Simulation summary

missing oxygen atom near the interface of o-HfO2(100) on a-SiO2, 0.3 Å into the orthorhombic HfO2 from interface 1, total charge 0, reaction: the O vacancy + H2 → 2 H on its cations
functional: r2SCAN+rVV10
remark: one path at one site in one model; the bonds that change differ from those named; not checked against measurements
EIS − E(site⁰) − E(H2, gas): 0.01 eV
ΔETS vs. neutral site + H2(g): 1.34 eV
final-state energy relative to the isolated neutral site and gas-phase H2: -0.49 eV